Q: What does TPSS give for ordered PbSnMg0.5Cd0.5Se3 in C2 (remark: doubtful: it includes the strain energy of another functional's geometry)?
A: The energy of mixing from PbSnCdSe3 and PbSnMgSe3 in the Imm2 structure is -0.910 meV/atom.